PBEsol+DMFT at 600 K, paramagnetic predicts that BaFeO2 (space group P3_121) has a largest unscreened (instantaneous) local moment along one axis within DMFT of 3.80 μB, a largest PM-state long-lived site magnetic moment along one axis calculated with DMFT of 3.77 μB and a paramagnetic DFT+DMFT gap of 1.5 eV.
r2SCAN+DMFT at 600 K, paramagnetic predicts that Cu6SnO8 (space group Fm-3m) has a largest unscreened (instantaneous) local moment along one axis within DMFT of 0.91 μB and a largest PM-state long-lived site magnetic moment along one axis calculated with DMFT of 0.79 μB.
PBEsol+DMFT at 600 K, paramagnetic gives MnSi2B2O8 (space group P-31c) a largest unscreened (instantaneous) local moment along one axis within DMFT of 4.91 μB, a largest PM-state long-lived site magnetic moment along one axis calculated with DMFT of 4.90 μB and a paramagnetic DFT+DMFT gap of 6.8 eV.
r2SCAN+DMFT at 600 K, paramagnetic predicts that MgTi3O6 (space group R3) has a largest unscreened (instantaneous) local moment along one axis within DMFT of 1.33 μB, a largest PM-state long-lived site magnetic moment along one axis calculated with DMFT of 0.55 μB and a DMFT spectral gap in the paramagnetic state of 0.0 eV.
PBEsol+DMFT at 600 K, paramagnetic predicts that Li2MgFeO4 (space group P2/c) has a largest unscreened (instantaneous) local moment along one axis within DMFT of 3.96 μB, a largest PM-state long-lived site magnetic moment along one axis calculated with DMFT of 3.84 μB and a paramagnetic DFT+DMFT gap of 0.9 eV.
r2SCAN+DMFT at 600 K, paramagnetic predicts that AgCuF3 (space group P-1) has a largest unscreened (instantaneous) local moment along one axis within DMFT of 0.97 μB and a largest PM-state long-lived site magnetic moment along one axis calculated with DMFT of 0.95 μB.
PBEsol+DMFT at 600 K, paramagnetic gives La3TiO6 (space group Cmc2_1) a largest unscreened (instantaneous) local moment along one axis within DMFT of 1.36 μB, a largest PM-state long-lived site magnetic moment along one axis calculated with DMFT of 0.93 μB and a paramagnetic DFT+DMFT gap of 1.1 eV.
PBEsol+DMFT at 600 K, paramagnetic predicts that Mo2O2BrCl5 (space group P2_1) has a largest unscreened (instantaneous) local moment along one axis within DMFT of 1.74 μB, a largest PM-state long-lived site magnetic moment along one axis calculated with DMFT of 0.93 μB and a paramagnetic DFT+DMFT gap of 1.1 eV.
PBEsol+DMFT at 600 K, paramagnetic gives HfV4O6 (space group C2/m) a largest unscreened (instantaneous) local moment along one axis within DMFT of 2.96 μB, a largest PM-state long-lived site magnetic moment along one axis calculated with DMFT of 2.87 μB and a paramagnetic DFT+DMFT gap of 2.1 eV.
r2SCAN+DMFT at 600 K, paramagnetic predicts that BiCu3O6 (space group Cmmm) has a largest unscreened (instantaneous) local moment along one axis within DMFT of 0.93 μB, a largest PM-state long-lived site magnetic moment along one axis calculated with DMFT of 0.41 μB and a DMFT spectral gap in the paramagnetic state of 0.0 eV.
PBEsol+DMFT at 600 K, paramagnetic predicts that T-phase BiFeO3 has a largest unscreened (instantaneous) local moment along one axis within DMFT of 4.70 μB, a largest PM-state long-lived site magnetic moment along one axis calculated with DMFT of 4.67 μB and a paramagnetic DFT+DMFT gap of 2.0 eV.
r2SCAN+DMFT at 600 K, paramagnetic gives GeVO4 (space group P-1) a largest unscreened (instantaneous) local moment along one axis within DMFT of 1.52 μB and a largest PM-state long-lived site magnetic moment along one axis calculated with DMFT of 0.96 μB.
PBEsol+DMFT at 600 K, paramagnetic gives CrTiMoO6 (space group P21/c) a largest unscreened (instantaneous) local moment along one axis within DMFT of 3.07 μB, a largest PM-state long-lived site magnetic moment along one axis calculated with DMFT of 2.90 μB and a paramagnetic DFT+DMFT gap of 0.4 eV.
r2SCAN+DMFT at 600 K, paramagnetic gives ZrNbO4 (space group C2/c) a largest unscreened (instantaneous) local moment along one axis within DMFT of 1.47 μB and a largest PM-state long-lived site magnetic moment along one axis calculated with DMFT of 0.90 μB.
r2SCAN+DMFT at 600 K, paramagnetic gives La5V2O12 (space group C2) a largest unscreened (instantaneous) local moment along one axis within DMFT of 1.57 μB and a largest PM-state long-lived site magnetic moment along one axis calculated with DMFT of 0.97 μB.
PBEsol+DMFT at 600 K, paramagnetic predicts that KNiAl2(PO4)3·2H2O (space group C2/c) has a largest unscreened (instantaneous) local moment along one axis within DMFT of 1.92 μB, a largest PM-state long-lived site magnetic moment along one axis calculated with DMFT of 1.90 μB and a paramagnetic DFT+DMFT gap of 6.5 eV.
PBEsol+DMFT at 600 K, paramagnetic gives CoSb2S2O4F12 (space group P-1) a largest unscreened (instantaneous) local moment along one axis within DMFT of 2.93 μB, a largest PM-state long-lived site magnetic moment along one axis calculated with DMFT of 2.91 μB and a paramagnetic DFT+DMFT gap of 3.2 eV.
PBEsol+DMFT at 600 K, paramagnetic gives FeO (space group Immm) a largest unscreened (instantaneous) local moment along one axis within DMFT of 3.87 μB, a largest PM-state long-lived site magnetic moment along one axis calculated with DMFT of 3.85 μB and a paramagnetic DFT+DMFT gap of 2.3 eV.
r2SCAN+DMFT at 600 K with a fixed double counting, paramagnetic predicts that LiMgSc5V2N8 (space group P3m1) (double counting: fixed, bands: r2scan, kelvin: 600) has a largest unscreened (instantaneous) local moment along one axis within DMFT of 1.96 μB.
r2SCAN+DMFT at 600 K, paramagnetic predicts that CaMn2F6 (space group Pbcn) has a largest unscreened (instantaneous) local moment along one axis within DMFT of 4.93 μB, a largest PM-state long-lived site magnetic moment along one axis calculated with DMFT of 4.93 μB and a paramagnetic DFT+DMFT gap of 6.3 eV.
PBEsol+DMFT at 600 K, paramagnetic predicts that NaSrNbVO6 (space group P2_1) has a largest unscreened (instantaneous) local moment along one axis within DMFT of 1.56 μB, a largest PM-state long-lived site magnetic moment along one axis calculated with DMFT of 0.94 μB and a DMFT spectral gap in the paramagnetic state of 0.3 eV.
PBEsol+DMFT at 600 K, paramagnetic predicts that Ba5Ru2O9(O2) (space group C2/c) has a largest unscreened (instantaneous) local moment along one axis within DMFT of 2.60 μB, a largest PM-state long-lived site magnetic moment along one axis calculated with DMFT of 2.26 μB and a paramagnetic DFT+DMFT gap of 0.7 eV.
PBEsol+DMFT at 600 K, paramagnetic gives Li3Fe2O5 (space group Cc) a largest unscreened (instantaneous) local moment along one axis within DMFT of 4.64 μB, a largest PM-state long-lived site magnetic moment along one axis calculated with DMFT of 4.61 μB and a paramagnetic DFT+DMFT gap of 0.5 eV.
PBEsol+DMFT at 600 K, paramagnetic predicts that Gd3RuO7 (space group Cmc21) has a largest unscreened (instantaneous) local moment along one axis within DMFT of 2.65 μB, a largest PM-state long-lived site magnetic moment along one axis calculated with DMFT of 2.32 μB and a paramagnetic DFT+DMFT gap of 0.9 eV.